Simulation summary

| compound | space group | functional | remark | energy of mixing from PuOF and PuSF in the P4/nmm structure [meV/atom] |
|---|---|---|---|---|
| Pu2SOF2 | P-4m2, No. 115 | BEEF-vdW | doubtful: it includes the strain energy of another functional's geometry | 196.7 |
| Pu4SO3F4 | I-42m, No. 121 | BEEF-vdW | doubtful: it includes the strain energy of another functional's geometry | 85.19 |